Computed values

At the AM05 level, tetragonal Cd$_2$KCsCl$_4$Br$_2$ (space group I4/mmm) (remark: doubtful: it includes the strain energy of another functional's geometry) shows a mixing energy relative to CsCdCl$_2$Br and KCdCl$_2$Br in the P4/mmm structure of 0.849 meV/atom.